Simulation summary

At the HSE06 hybrid DFT level, intermetallic Pt2CuGa (P4/mmm) (with the lattice vectors of Pt2CuAl) shows a density of states within about 0.2 eV of the Fermi level of 0.169 states/eV per atom and a mean Fermi velocity of 7.714 10⁵ m/s.
At the DFT-LDA level, BaRh2P2 (I4/mmm) shows a density of states within about 0.2 eV of the Fermi level of 0.622 states/eV per atom.
At the AM05 level, TiTa4Mo (C2/m) (-1.5% uniaxial strain along [100]) shows a density of states within about 0.2 eV of the Fermi level of 1.320 states/eV per atom.
According to revTPSS, ZrNbN2 (zirconium niobium nitride) (P4/mmm) has a density of states within about 0.2 eV of the Fermi level of 0.445 states/eV per atom and a mean Fermi velocity of 8.369 10⁵ m/s.
At the r2SCAN+SOC level, V4ZnSnC2 (vanadium zinc tin carbide) (P-6m2) shows a density of states within about 0.2 eV of the Fermi level of 0.660 states/eV per atom.
According to r2SCAN meta-GGA, ZrTaAg (P4/nmm) has a density of states within about 0.2 eV of the Fermi level of 0.858 states/eV per atom, a Drude plasma energy (mean over directions) of 4.693 eV, a Drude plasma energy (in the basal plane) of 5.073 eV, a Drude plasma energy (along c) of 3.820 eV, a resistivity times mean free path, ρλ (mean over directions) of 10.21 10⁻¹⁶ Ω m² and a resistivity times mean free path, ρλ (in the basal plane) of 8.532 10⁻¹⁶ Ω m².
According to DFT-LDA, intermetallic Hf2V3Rh (R-3m) has a density of states within about 0.2 eV of the Fermi level of 0.739 states/eV per atom.
According to WC, intermetallic ScTiIr2 (Cmmm) has a density of states within about 0.2 eV of the Fermi level of 0.607 states/eV per atom and a mean Fermi velocity of 4.505 10⁵ m/s.